{"formula": "C-type yttrium(III) oxide", "case": "N-on-O substitution adjacent to a N-on-O substitution, charge +2, spin 1, about C2 symmetry, nucleus: Y with 5 O at 2.17 to 2.28 Å and 1 N at 2.56 Å, 2.56 Å from the atom with the most spin, mean of 4 alike", "xc": "DD-PBE0 on HSE06 geometries", "remark": "the isotropic part lacks core polarization", "isotropic HFCC of ⁸⁹Y [MHz]": -9.55, "A_dip(⁸⁹Y) (A∥ = A_iso + 2A_dip) [MHz]": -1.33}